Calculated properties

- dissociation of adsorbed CH₃CHCHC into adsorbed CH₂CHCHC and H on the Al/Sc-terminated Al₃Sc(111) surface: RPBE//rev-vdW-DF2 activation energy from the adsorbed reactant 1.03 eV
- the reaction WOCl3* → WOCl2* + Cl* on W(110): RPBE//rev-vdW-DF2 (remark: further bonds break past the saddle) activation energy from the adsorbed reactant 0.49 eV
- the reaction CCHCHCHCHCC* → CCCHCHCHCC* + H* on Mo(110): RPBE//rev-vdW-DF2 activation energy from the adsorbed reactant 1.00 eV
- the reaction CH3N(CH3)CH2CH(CH2)O* → CH3N(CH3)CH2CHCH2* + O* on Al-terminated θ-CuAl2(001): optB88-vdW//rev-vdW-DF2 (remark: the same calculation in rev-vdW-DF2 missed its lab check; the surface itself rearranges) activation energy from the adsorbed reactant 0.32 eV
- C–O bond cleavage in chemisorbed CO, leaving C and O adatoms on Rh(111): rev-vdW-DF2 (remark: this method missed its lab check) activation energy from the adsorbed reactant 2.80 eV, transition-state level on the energy profile, with the gas-phase reactant as zero 0.70 eV
- the reaction CH3CH(O)CH2NC* → CH2CH(O)CH2NC* + H* on Ni-terminated δ-Ni2Si(100) (axes b < a < c): r2SCAN+rVV10//rev-vdW-DF2 (remark: the same calculation in rev-vdW-DF2 missed its lab check) activation energy from the adsorbed reactant 1.04 eV
- reaction CN* → C* + N* on Hf/N-terminated HfN(100): rev-vdW-DF2 (remark: this method missed its lab check; the program warned about an electronic state; a much lower path may exist) activation energy from the adsorbed reactant 3.37 eV
- surface reaction CpH(ads) → Cp(ads) + H(ads) on NiSi(111) with Ni/Si termination: r2SCAN+rVV10//rev-vdW-DF2 (remark: the same calculation in rev-vdW-DF2 missed its lab check) activation energy from the adsorbed reactant 0.92 eV, transition-state level on the energy profile, with the gas-phase reactant as zero -1.38 eV
- cyclo[CCHCHCHCH]* → CHCHCHCHC* on the Al/Ni-terminated (110) surface of NiAl: rev-vdW-DF2 (remark: this method missed its lab check) activation energy from the adsorbed reactant 1.16 eV
- the reaction SiHCH3* → SiCH3* + H* on Si-terminated C49-TiSi2(021) (axes a < c < b): rev-vdW-DF2 (remark: this method missed its lab check) activation energy from the adsorbed reactant 0.24 eV
- dissociation of adsorbed BHF₂ into adsorbed BHF and F on Ir(211): RPBE//rev-vdW-DF2 (remark: only an estimate, as no saddle converged; the reactant is unbound in this method, so this means little) activation energy from the adsorbed reactant 0.48 eV
- CH₃CH* → CH₃* + CH* on N/Ti-terminated TiN(100): RPBE//rev-vdW-DF2 activation energy from the adsorbed reactant 1.34 eV
- the reaction Al(CH3)3* → Al(CH3)2* + CH3* on Cu(111): RPBE//rev-vdW-DF2 (remark: only an estimate, as no saddle converged; the reactant is unbound in this method, so this means little) activation energy from the adsorbed reactant 0.25 eV
- H atom transfer from adsorbed CH₃NH to the Al-terminated Al₃Ta(110) surface, leaving CH₂NH*: rev-vdW-DF2 (remark: this method missed its lab check) activation energy from the adsorbed reactant 1.84 eV
- reaction Ti(CH3CH(CH2)CH3)(N(CH3)2)2Cl* → Ti(N(CH3)2)2Cl* + CH3CH(CH2)CH3* on Al-terminated Al3Ti(110): r2SCAN+rVV10//rev-vdW-DF2 (remark: the same calculation in rev-vdW-DF2 missed its lab check) activation energy from the adsorbed reactant 0.58 eV
- the reaction Mo((CH3)3CN)(N(CH3)2)2* → Mo(N(CH3)2)2* + (CH3)3CN* on Mo/N-terminated β-Mo2N(001): RPBE//rev-vdW-DF2 (remark: the program warned about an electronic state; the barrier may be too low, as DFT didn't follow the whole path) activation energy from the adsorbed reactant 0.77 eV
- Pt(CH₂CHCH₂)(a) → Pt(a) + CH₂CHCH₂(a) on the Si-terminated PtSi(011) slab (bulk axes b < a < c): r2SCAN+rVV10//rev-vdW-DF2 (remark: the same calculation in rev-vdW-DF2 missed its lab check) activation energy from the adsorbed reactant 0.51 eV
- the reaction Si(CH3)2(N(C(CH3)(NCH3))(CH3))* → Si(CH3)(N(C(CH3)(NCH3))(CH3))* + CH3* on Ni(111): RPBE//rev-vdW-DF2 activation energy from the adsorbed reactant 0.92 eV
- reaction Co(CH3CH(CH2)CH3)Cl* → Co(CH3C(CH2)CH3)Cl* + H* on Al/Co-terminated CoAl(110): RPBE//rev-vdW-DF2 (remark: the program warned about an electronic state; the barrier may be too low, as DFT didn't follow the whole path; the saddle is mainly another motion than the bond's breaking) activation energy from the adsorbed reactant 0.21 eV
- the reaction CHNH* → CH* + NH* on Ru(0001): r2SCAN+rVV10//rev-vdW-DF2 (remark: the same calculation in rev-vdW-DF2 missed its lab check) activation energy from the adsorbed reactant 0.87 eV
- cleavage of hydrogen from surface-bound SiH₂CH₃, with SiHCH₃ and H both staying adsorbed, on tetragonal MoSi₂(112) terminated by silicon: rev-vdW-DF2 (remark: this method missed its lab check; the saddle has no imaginary mode on a rigid slab) activation energy from the adsorbed reactant 0.26 eV
- reaction Me-amd* → CH3NC(CH3)NCH2* + H* on Ru/Si-terminated CsCl-type RuSi(110), Me-amd: N,N'-dimethylacetamidinate: RPBE//rev-vdW-DF2 activation energy from the adsorbed reactant 1.17 eV
- reaction Ta(NH2)* → Ta* + NH2* on N-terminated ε-TaN(10-11): rev-vdW-DF2 (remark: this method missed its lab check) activation energy from the adsorbed reactant 0.99 eV
- the reaction AlCl4* → AlCl3* + Cl* on Al/Ir-terminated IrAl(110): r2SCAN+rVV10//rev-vdW-DF2 (remark: the same calculation in rev-vdW-DF2 missed its lab check; an earlier saddle may be higher) activation energy from the adsorbed reactant 0.23 eV
- cleavage of iodine from surface-bound SiHI₂, with SiHI and I both staying adsorbed, on tetragonal WSi₂(112) terminated by silicon: rev-vdW-DF2 (remark: this method missed its lab check; the path may rise further; only an estimate, as no saddle converged) activation energy from the adsorbed reactant 0.36 eV
- the reaction SiH3CH3* → SiH2CH3* + H* on Si-terminated NbSi2(10-12): RPBE//rev-vdW-DF2 activation energy from the adsorbed reactant 0.04 eV, transition-state level on the energy profile, with the gas-phase reactant as zero -0.06 eV
- dissociation of adsorbed CH₃N(CH₃)CHCN(CH₃)CH₃ into adsorbed CH₃N(CH₂)CHCN(CH₃)CH₃ and H on Co(0001): optB88-vdW//rev-vdW-DF2 (remark: the same calculation in rev-vdW-DF2 missed its lab check) activation energy from the adsorbed reactant 0.99 eV
- the reaction CH3CH2CH* → CH3CH2C* + H* on Al-terminated γ-TiAl(110): rev-vdW-DF2 (remark: this method missed its lab check) activation energy from the adsorbed reactant 0.43 eV
- the reaction SiBrCl2* → SiBrCl* + Cl* on Si-terminated Mo3Si(110): rev-vdW-DF2 (remark: this method missed its lab check) activation energy from the adsorbed reactant 0.33 eV
- the reaction AlClF* → AlCl* + F* on Al/Rh-terminated RhAl(110): RPBE//rev-vdW-DF2 activation energy from the adsorbed reactant 0.78 eV
- dissociation of adsorbed CH₃C(CH₃)NH into adsorbed CH₃C(CH₃)N and H on the Co/Si-terminated CoSi(100) surface: r2SCAN+rVV10//rev-vdW-DF2 (remark: the same calculation in rev-vdW-DF2 missed its lab check; the slab's lower magnetic state isn't used) activation energy from the adsorbed reactant 1.19 eV, transition-state level on the energy profile, with the gas-phase reactant as zero -0.77 eV
- the reaction SiBr4* → SiBr3* + Br* on Si-terminated HfSi(210) (axes b < c < a): r2SCAN+rVV10//rev-vdW-DF2 (remark: the same calculation in rev-vdW-DF2 missed its lab check) activation energy from the adsorbed reactant 0.21 eV, transition-state level on the energy profile, with the gas-phase reactant as zero -0.67 eV